Within r²SCAN+rVV10, the (1 0 0) surface plane of LaCo2Ga5 in Immm (4.0 Å thick film) is found to have a γ_surf of 1.54 J m⁻².
Va_Ge^× in Ti2V2GeSi in P4mm (24-site supercell, all Δμ = 0 relative to the elemental phases) was studied in vdW-DF3-opt2, where its formation energy equals 3.93 eV.